DFT results

Crystal & System & Functional & Remark & Result \\
\hline
gas-phase reaction RuCp2 + C6H5OH → Ru(OC6H5)Cp + CpH & second reactant: a molecular model of a phenolic hydroxyl; surface modeled: an oxidised carbon mask, or a resist & PW6B95-D3(BJ)//ωB97X-D3(BJ) & not checked against measurements; the saddle lies below the separated products & 298 K activation enthalpy for the singlet channel measured from the separated-reactant asymptote 188.3 kJ/mol \\
gas-phase oxidative addition MoCp(CO)(NO) + H2O → MoHCp(OH)(CO)(NO) & - & r2SCAN-D4//ωB97X-D3(BJ) (ωB97X-V for some structures) & the same calculation in ωB97M-V missed its lab check on activation energies & 298 K activation enthalpy for the singlet channel measured from the separated-reactant asymptote -24.1 kJ/mol \\
homogeneous gas-phase protolytic reaction between SiF4 and HI producing SiF3I and HF & - & PBE0-D3(BJ)//ωB97X-D3(BJ) & the same calculation in ωB97M-V missed its lab check on activation energies & 298 K activation enthalpy for the singlet channel measured from the separated-reactant asymptote 161.8 kJ/mol \\
gas-phase abstraction Co(tmeda)Cl2 + H → Co(CH3N(CH3)CH2CHN(CH3)CH3)Cl2 + H2 & tmeda: tetramethylethylenediamine & r2SCAN-D4//ωB97X-D3(BJ) & the same calculation in ωB97M-V missed its lab check on activation energies; spin-contaminated; part of the path wasn't followed, so the barrier may be higher & TS enthalpy relative to isolated reactants (triplet surface, T = 298 K) -15.3 kJ/mol \\
homogeneous gas-phase protolytic reaction between InCl3 and HI producing InCl2I and HCl & - & r2SCAN-D4//ωB97X-D3(BJ) & the same calculation in ωB97M-V missed its lab check on activation energies; the saddle lies below the separated products & 298 K activation enthalpy for the singlet channel measured from the separated-reactant asymptote -34.7 kJ/mol \\
oxidative addition Mo(CO)5(g) + CH3OH(g) → MoH(CH3O)(CO)5(g) & - & PBE0-D3(BJ)//ωB97X-D3(BJ) & the same calculation in ωB97M-V missed its lab check on activation energies & 298 K activation enthalpy for the singlet channel measured from the separated-reactant asymptote 102.5 kJ/mol \\
gas-phase ligand-exchange reaction MoCl4 + SiH3N(CH3)2 → Mo(N(CH3)2)Cl3 + SiH3Cl & - & r2SCAN-D4//ωB97X-D3(BJ) & not checked against measurements & TS enthalpy relative to isolated reactants (triplet surface, T = 298 K) -7.7 kJ/mol \\
gas-phase reaction WCl6 + SiH4 → WHCl5 + SiH3Cl & - & ωB97M(2)//ωB97M-V & not checked against measurements & enthalpy of activation, ΔH‡, at T = 298 K for a single step, with separated reactants as the zero of enthalpy 86.4 kJ/mol \\
gas-phase reaction LaI3 + H2O → LaI2(OH) + HI & - & r2SCAN-D4//PBE0-D3(BJ) & not checked against measurements; the saddle lies below the separated products; the reactants first form a complex; the barrier from the reactants' complex may be much higher & enthalpy of activation, ΔH‡, at T = 298 K for a single step, with separated reactants as the zero of enthalpy -9.2 kJ/mol \\
formation of Zn(CH2)(CH3) and CH4 from Zn(CH3)2 and CH3 via gas-phase abstraction & - & CCSD(T)//ωB97X-D3(BJ) & the same calculation in ωB97M-V missed its lab check on activation energies; its basis overbinds saddles with such heavy atoms, so the barrier is probably too low & Δ‡H at 298 K (doublet PES, referenced to separated reactants) 52.4 kJ/mol \\
gas-phase reaction CH3C(O)OH + Si(NH2)4 → NH3 + Si(NH2)3(OC(O)(CH3)) & second reactant: a molecular model of an amino group; surface modeled: silicon nitride & PBE0-D3(BJ)//ωB97X-D3(BJ) & not checked against measurements & 298 K activation enthalpy for the singlet channel measured from the separated-reactant asymptote -25.4 kJ/mol \\
gas-phase reaction Rh(MeCp)(chd) → Rh(cyclo[CH2CHCHCHCHCH]) + MeCpH & MeCpH: 1-methylcyclopentadiene, chd: 1,3-cyclohexadiene & rev-vdW-DF2//PBE0-D3(BJ) & the same calculation in ωB97M-V missed its lab check on main-group barriers; the saddle lies below the separated products & activation enthalpy of an individual reaction step at 298 K 243.3 kJ/mol \\
gas-phase reaction RuO3 → RuO + O2 & - & rev-vdW-DF2//PBE0-D3(BJ) & the same calculation in ωB97M-V missed its lab check on main-group barriers; the saddle lies below the separated products; the products need a change of spin & activation enthalpy of an individual reaction step at 298 K 320.3 kJ/mol \\
gas-phase reaction CoCp(CO)2 + C6H5OH → Co(OC6H5)(CO)2 + CpH & second reactant: a molecular model of a phenolic hydroxyl; surface modeled: an oxidised carbon mask, or a resist & PW6B95-D3(BJ)//ωB97X-D3(BJ) & not checked against measurements; part of the path wasn't followed, so the barrier may be higher & 298 K activation enthalpy for the singlet channel measured from the separated-reactant asymptote 142.1 kJ/mol \\
gas-phase reaction TiCl4 + H2 → TiHCl3 + HCl & - & r2SCAN-D4//PBE0-D3(BJ) & not checked against measurements; the saddle lies below the separated products & enthalpy of activation, ΔH‡, at T = 298 K for a single step, with separated reactants as the zero of enthalpy 173.4 kJ/mol \\
homogeneous gas-phase silylation step TiI4 + SiH2Cl2 → Ti(SiHCl2)I3 + HI & - & r2SCAN-D4//ωB97X-D3(BJ) & not checked against measurements & 298 K activation enthalpy for the singlet channel measured from the separated-reactant asymptote 196.9 kJ/mol \\
the gas-phase abstraction Pt(MeCp)(CH3)3 + OH → Pt(cyclo[C(CH2)CHCHCHCH])(CH3)3 + H2O & - & PBE0-D3(BJ)//ωB97X-D3(BJ) & the same calculation in ωB97M-V missed its lab check on activation energies & Δ‡H at 298 K (doublet PES, referenced to separated reactants) -18.4 kJ/mol \\
the gas-phase addition MoO2(acac)2 + SiH4 → MoH(O)(SiH3O)(acac)2 & acac: acetylacetonate & PW6B95-D3(BJ)//ωB97X-D3(BJ) & not checked against measurements & 298 K activation enthalpy for the singlet channel measured from the separated-reactant asymptote 115.3 kJ/mol \\
gas-phase oxidative addition Ir(MeCp) + H2O → IrH(MeCp)(OH) & - & CCSD(T)//ωB97X-D3(BJ) & the same calculation in ωB97M-V missed its lab check on activation energies; strong spin-orbit coupling is left out; its basis overbinds saddles with such heavy atoms, so the barrier is probably too low & 298 K activation enthalpy for the singlet channel measured from the separated-reactant asymptote -72.4 kJ/mol \\
gas-phase reaction Mg(NMe2)2 + NH3 → Mg(NH2)(NMe2) + HNMe2 & - & PBE0-D3(BJ) & not checked against measurements; the saddle lies below the separated products; the reactants first form a complex; the barrier from the reactants' complex may be much higher & enthalpy of activation, ΔH‡, at T = 298 K for a single step, with separated reactants as the zero of enthalpy -70.6 kJ/mol; ΔS_act at 298 K, 1 bar (one step, reactants at infinite separation) -147 J/(mol K) \\
homogeneous gas-phase protolytic reaction between WCl5 and CH3OH producing W(CH3O)Cl4 and HCl & - & r2SCAN-D4//ωB97X-D3(BJ) & the same calculation in ωB97M-V missed its lab check on activation energies; strong spin-orbit coupling is left out & Δ‡H at 298 K (doublet PES, referenced to separated reactants) -23.1 kJ/mol \\
the gas-phase silylation IrH(CO)4 + SiH4 → Ir(SiH3)(CO)4 + H2 & - & ωB97M-V//ωB97X-D3(BJ) & not checked against measurements & 298 K activation enthalpy for the singlet channel measured from the separated-reactant asymptote 241.7 kJ/mol \\
gas-phase reaction GeH3(iPr) → GeH4 + propene & - & ωB97M-V & not checked against measurements & single-step barrier height in enthalpy at 298 K 394.4 kJ/mol; one-step free-energy barrier, ΔG‡, at T = 298 K and p = 1 bar 392 kJ/mol; one-step free-energy barrier, ΔG‡, at T = 500 K and p = 1 bar 391 kJ/mol; one-step free-energy barrier, ΔG‡, at T = 700 K and p = 1 bar 390 kJ/mol; one-step activation entropy at 298 K and 1 bar 8 J/(mol K) \\
gas-phase reaction Ru(EtCp)(dmpd) + C6H5OH → Ru(OC6H5)(EtCp) + Hdmpd & second reactant: a molecular model of a phenolic hydroxyl; surface modeled: an oxidised carbon mask, or a resist; Hdmpd: 2,4-dimethyl-1,3-pentadiene, dmpd: 2,4-dimethylpentadienyl & PBE0-D3(BJ)//ωB97X-D3(BJ) & not checked against measurements; the saddle lies below the separated products; part of the path wasn't followed, so the barrier may be higher & 298 K activation enthalpy for the singlet channel measured from the separated-reactant asymptote 59.9 kJ/mol \\